Computed values

[r2SCAN+rVV10] Cu7Au (P4/mmm): crystal density = 11.02 g cm⁻³, energy above the lowest-energy combination of other phases = 10 meV atom⁻¹, cohesive energy per atom = 4.10 eV atom⁻¹, density of states at the Fermi level = 0.29 per eV per atom
[r²SCAN] TaSn (Immm): crystal density = 12.37 g cm⁻³, energy above the lowest-energy combination of other phases = 305 meV atom⁻¹, cohesive energy per atom = 5.36 eV atom⁻¹, density of states at the Fermi level = 0.47 per eV per atom
[r²SCAN] CaAcHg₂ (Fm3̄m, No. 225): crystal density = 9.25 g cm⁻³, energy above the lowest-energy combination of other phases = -38 meV atom⁻¹, cohesive energy per atom = 2.25 eV atom⁻¹, density of states at the Fermi level = 0.68 per eV per atom
[r²SCAN] Co₄Ga₃Ge (Im3̄m, No. 229): crystal density = 9.17 g cm⁻³, energy above the lowest-energy combination of other phases = 45 meV atom⁻¹, cohesive energy per atom = 4.04 eV atom⁻¹, density of states at the Fermi level = 0.25 per eV per atom
[r²SCAN] Pd2Sb (Cmc21): crystal density = 10.53 g cm⁻³, energy above the lowest-energy combination of other phases = -2 meV atom⁻¹, cohesive energy per atom = 4.03 eV atom⁻¹, density of states at the Fermi level = 0.24 per eV per atom; vs experiment: density 10.694 g/cm³ (naldrettite, calculated from X-ray cell)
[r²SCAN] L-SbOF (Pnma, No. 62): crystal density = 4.85 g cm⁻³, energy above the lowest-energy combination of other phases = 25 meV atom⁻¹, cohesive energy per atom = 3.97 eV atom⁻¹
[r²SCAN] Rb₂CaCl₄ (I4/mmm, No. 139): crystal density = 2.50 g cm⁻³, energy above the lowest-energy combination of other phases = 18 meV atom⁻¹, cohesive energy per atom = 3.72 eV atom⁻¹
[r2SCAN+rVV10] Na6MgCl8 (Fm-3m): crystal density = 2.18 g cm⁻³, energy above the lowest-energy combination of other phases = -1 meV atom⁻¹, cohesive energy per atom = 3.44 eV atom⁻¹